DFT results

orthorhombic Ag3AuMg(1 1 0) slab (space group Cmcm, orthorhombic), film 7.9 angstroms in thickness | r2SCAN+SOC (remark: doubtful: it includes the strain energy of another functional's geometry) | E_surf 1.17 J m-2
Sr3PbTe4 (space group P4/mmm), (110) surface, 13.1 Å film | r2SCAN+rVV10 | E_surf 0.40 J m-2
tetragonal ordered Hf0.5Ti0.5NiGe2 (space group P4mm, tetragonal), neutral Hf_Ni, 32-site supercell, all Δμ = 0 relative to the elemental phases | r2SCAN | formation energy E_f 0.94 eV
monoclinic IrNi5(0 1 0) slab (space group Cm, monoclinic), film 5.1 angstroms in thickness | PET-OMat-S (machine-learned potential) | E_surf 2.44 J m-2
As2CrLa, thin (11-20)-oriented layer, approximately 8 Å thick, indexed in the ordered unit cell, with Sm on the outermost La sites | PBEsol | average nearest-neighbor distance 2.582 Å | vertical height h between the lowest and highest atoms 6.078 Å | nearest-neighbour distance from a substitution site to the rest of the slab 2.924 Å
Pd2Au2Ag3 (space group C2/m), (110) surface, 3.7 Å film | HSE06 (remark: doubtful) | N(E) within ~0.2 eV of E_F 0.421 states/eV per atom
monoclinic C3GeSi2 (space group Cm, monoclinic), neutral v_C (site 3 of 3), supercell of 54 atoms | HSE06 (remark: doubtful: the result may have an error that comes from the set-up or the analysis) | average displacement of first-nearest-neighbor atoms away from the defect site -0.153 Å
Ta2W2Mo (space group R-3m), (11-20) surface, 9.0 Å film | r2SCAN | average nearest-neighbor distance 2.706 Å | film thickness measured between the outermost atomic centers 6.890 Å | shortest interatomic distance d_min 2.686 Å
ordered W0.5Mo0.5STe, Se_S (next to 1 Mo and 2 W) in a sheet, 1 in every 12 substituted | HISS (remark: doubtful) | E_vac − E_VBM 4.91 eV
gamma-trisilicon tetranitride, Mg_Si (6-fold site), 16.7% Mg-doped | r2SCAN | net magnetic moment of the simulation cell (spin only) 2 Bohr magnetons | largest local magnetic moment (spin contribution) 0.272 Bohr magnetons
triclinic Al4In2N3P3 (space group P1, triclinic), neutral v_Al (site 1 of 4), 24-site supercell, all Δμ = 0 relative to the elemental phases | PBEsol | formation energy E_f 0.65 eV
trigonal AgCo2Ru (space group P3m1, trigonal) | r2SCAN | volume per atom 13.2 A^3/atom
monoclinic InMgSc2 (space group C2/m, monoclinic) | r2SCAN | cell length a 6.478 Å | b lattice parameter 6.474 Å | c 4.279 Å | calculated density 4.239 g/cc | average nearest-neighbor distance 3.133 Å | mean bond length at the Mg site for 12-fold coordination 3.168 Å
Li2MnBr5 (space group Cm) | PBEsol+DMFT | largest lasting magnetic moment of any d shell in the paramagnetic regime 4.183 Bohr magnetons | largest instantaneous d-shell magnetic moment 4.271 Bohr magnetons
tetragonal Al2AuSc3(1 1 0) slab (space group P4/mmm, tetragonal), film 9.6 angstroms in thickness | r2SCAN | work function φ 3.78 eV
monoclinic Fe2Ir8Ru (space group C2/m, monoclinic) | MACE-MPA-0 (machine-learned potential) (remark: not the ground state) | bulk elastic modulus 349 GPa